DFT results

Calculations on the (101̄4) surface plane of calcium titanium arsenide (CaTiAs₂) in R3̄m, #166 with DFT-r2SCAN yield a surface energy of 0.56 J/m2. Calculations on the (103) surface plane of intermetallic Hf₂Pd in I4/mmm, #139 with DFT-r2SCAN yield a surface energy of 1.76 J/m2. With DFT-PBEsol, we obtain for the (221) surface plane of tantalum germanide (TaGe) in P2₁3, #198 a surface energy of 2.26 J/m2. Calculations on the (213̄0) surface plane of intermetallic CaZn₅ in P6/mmm, #191 with DFT-r2SCAN yield a surface energy of 1.10 J/m2. In the lab, TiO2 (rutile, P42/mnm) shows a mean surface energy of 2.2 J/m² (calorimetry). Calculations on the (110) surface plane of TiO₂-II with DFT-r2SCAN yield a surface energy of 1.12 J/m2. With DFT-r2SCAN, we obtain for the (111) surface plane of iron gallium boride (Fe₆Ga₂B) in Fm3̄m, #225 a surface energy of 1.80 J/m2. Calculations on the (112) surface plane of scheelite-type LiBiF₄ with DFT-r2SCAN yield a surface energy of 0.46 J/m2. Calculations on the (001) surface plane of Cu₂CdSiTeS₃ in Cm, #8 with DFT-r2SCAN yield a surface energy of 0.31 J/m2.